InGaZnO4 in a low-density amorphous state at 4.75 g/cm³, In atom (bonded to 5 O; 3.48 Å from the defect) at an O vacancy holding two H (charge 0; as two H on metals; the missing O was bonded to 1 In and 3 Zn; nearest metals Zn at 1.9 Å, In at 2.0 Å, Zn at 2.1 Å, Zn at 2.9 Å and Zn at 3.1 Å); r2SCAN (remark: such values missed their lab check, which had only other elements; a learned potential made the glass); quadrupole coupling C_Q of ¹¹⁵In: 241 MHz; field-gradient asymmetry η: 0.82
H loss from CH3NCH2* to give CH3NCH* and H* on the Si-terminated (10-11) facet of hexagonal-phase MoSi2; rev-vdW-DF2 (remark: not checked against measurements); reaction energy (each species adsorbed separately): -0.16 eV